Computed values

Task: estimate the binary-encounter-Bethe (BEB) theory on Hartree-Fock orbitals with an ωB97M-V threshold result for gaseous Nb(NtBu)H2 (name: (tert-butylimido)dihydridoniobium) (remark: not checked against measurements; Hartree-Fock's electronic state may differ from DFT's).
Answer: total electron-impact ionization cross section at 8 eV 0.111 Å², total electron-impact ionization cross section at 10 eV 0.399 Å², total electron-impact ionization cross section at 12 eV 1.15 Å², total electron-impact ionization cross section at 15 eV 3.21 Å², total electron-impact ionization cross section at 20 eV 7.45 Å² and total electron-impact ionization cross section at 30 eV 13.2 Å²